First-principles data

low-density amorphous InGaZnO4 (4.75 g/cm³), Ga atom (bonded to 5 O at 1.85 to 2.03 Å), quenched structure 5, no defects / r2SCAN meta-GGA (remark: such values missed their lab check; a learned potential made the glass) / ⁷¹Ga QCC (C_Q): -12.3 MHz / quadrupole asymmetry parameter η: 0.48